DFT results

Formula, Case, Functional, Remark, Nuclear quadrupole coupling constant C_Q of ⁶⁷Zn [MHz], Electric field gradient asymmetry parameter
amorphous InGaZnO₄, "Zn atom (bonded to 4 O; 3.60 Å from the defect) at an O vacancy (charge 0; the missing O was bonded to 1 Ga and 2 Zn; nearest metals Ga at 1.5 Å, Zn at 1.5 Å, Zn at 2.2 Å, Ga at 3.2 Å and Ga at 3.6 Å)", DFT (r2SCAN), such values missed their lab check; a learned potential made the glass, 14.4, 0.44